DFT results

PBE0-D3(BJ)//ωB97X-D3(BJ) gives the gas-phase dissociative ionization e⁻ + SiMe2I2 → SiMe2I + I⁺ + 2 e⁻ (remark: not checked against measurements) a thermochemical threshold energy at 0 K of 13.62 eV.

ωB97M-V//ωB97X-D3(BJ) predicts that GeFBr3⁻(g) → GeFBr2(g) + Br⁻(g) (remark: not checked against measurements) has a dissociation energy at 0 K of 2.06 eV.

optB88-vdW//rev-vdW-DF2 gives *RhCl(CO)2 + *Al → *Rh(CO)2 + *AlCl on Rh(111) (remark: this method puts whole depositions too far uphill) a reaction energy (each species adsorbed separately) of -0.75 eV.

r²SCAN + Boltzmann transport with a constant mean free path gives CrB-type ZrAl (space group Cmcm, orthorhombic) (structure optimized with r2SCAN, axes chosen so that b > c > a) (remark: not checked against measurements) a transverse orbital magnetoresistance Δρ/ρ (averaged over three axes, with field times mean free path at 100 T nm) of 0.80 %, a transverse orbital magnetoresistance Δρ/ρ (averaged over three axes, with field times mean free path at 1000 T nm) of 27 %, a longitudinal orbital magnetoresistance Δρ/ρ (averaged over three axes, with field times mean free path at 100 T nm) of 0.45 % and a longitudinal orbital magnetoresistance Δρ/ρ (averaged over three axes, with field times mean free path at 1000 T nm) of 11 %.

CCSD(T)//ωB97X-D3(BJ) predicts that dissociative electron capture by gaseous PBr3 to give PBr2 + Br⁻ (remark: not checked against measurements) has a thermochemical threshold energy at 0 K of -0.75 eV.

RPBE//rev-vdW-DF2 gives adsorbed CHC on the Al/Rh-terminated (110) surface of RhAl (simulation cell of 1.01 nm² in the surface plane) (remark: not checked against measurements; the surface itself rearranges; at best metastable in rev-vdW-DF2) a mean formation energy per adsorbate (10.9 per nm², against CH4(g) and H2(g)) of 4.97 eV.

LAK on r²SCAN geometries predicts that an In atom (bonded to 6 O; 3.21 Å from the defect) at interstitial H (charge +1; as a hydroxyl; nearest metals In at 2.5 Å, Zn at 2.5 Å, Zn at 2.5 Å, Zn at 2.7 Å and In at 2.8 Å) in amorphous In-Ga-Zn oxide (In:Ga:Zn = 1:1:4) (remark: such values missed their lab check, which had only other elements; a learned potential made the glass; includes a lasting rearrangement of the glass) has a quadrupole coupling C_Q of ¹¹⁵In of 148 MHz.

B2GP-PLYP-D3(BJ)//ωB97X-D3(BJ) predicts that the gas-phase dissociative ionization e⁻ + SiMe3(nPr) → SiMe3 + nPr⁺ (rearranged) + 2 e⁻ (remark: not checked against measurements) has a thermochemical threshold energy at 0 K of 10.90 eV.